Calculations on tetragonal ZnZrMg (P4/nmm, tetragonal) with BEEF-vdW yield a heat of formation of -0.13 eV per atom. Calculations on Cd3Se2S (Pm) with PBEsol yield a heat of formation of -0.57 eV per atom. Calculations on rhombohedral In₂PbO₄ (R3̄m, rhombohedral) with rev-vdW-DF2 yield a heat of formation of -1.44 eV per atom. Calculations on cubic Cu₄CoTa (F4̄3m, cubic) with optB86b-vdW yield a heat of formation of 0.09 eV per atom.